Calculated properties

Within r²SCAN+rVV10, Cs2KNbBr6 in C2/m is found to have a calculated energy band gap of 0.4 eV.